Simulation summary

According to r2SCAN+rVV10, Ga4SnSb2Te in I-42m has a r2SCAN-BTE κ_l ∥ a at 300 K of 14.80 W/(m K), a b-axis lattice thermal conductivity at 300 K from the Boltzmann transport equation with r2SCAN of 14.80 W/(m K), a r2SCAN BTE lattice thermal conductivity along c at 300 K of 13.29 W/(m K), a phonon MFP at 50% of cumulative κ_L at 300 K from the Boltzmann transport equation with r2SCAN of 187.4 nm, an average LTC at 300 K excluding isotope scattering, from r2SCAN Boltzmann transport calculations of 14.56 W/(m K) and a relative weight of four-phonon processes in the scattering of heat-conducting phonons at 300 K (r2SCAN Boltzmann transport) of 12.6 %.